Calculated properties

- (100) Rb₂CdF₂Cl₂ surface (space group I4/mmm), 4.6 Å film: r2SCAN+D3(BJ)-ATM ionization potential (IP) 6.60 eV
- AgBS2 (space group C2/c), (001) surface, 4.6 Å film: LDA ionization potential (IP) 6.30 eV
- (101̄0) Cs₂SnHgBr₆ surface (space group R3̄), 9.2 Å film: PBEsol (remark: doubtful: the cells may differ in a second way, such as a distortion that only some of them made, so their differences needn't come from the stated change) ionization potential (IP) 5.76 eV
- ThCu2P2 (space group P-3m1), (11-20) surface, 7.9 Å film: TASK ionization potential (IP) 3.35 eV